Computed values

crystal & symmetry & functional & wavelength (dip in reflectance) [nm] & reflectance (dip in reflectance) [%] \\
\hline
RhAg$_6$F$_8$ & R$\bar{3}$m & r2SCAN meta-GGA & 400 & 11 \\
CuRhLa$_2$Ge$_2$ & P$\bar{6}$m2 & r2SCAN meta-GGA & 500 & 35 \\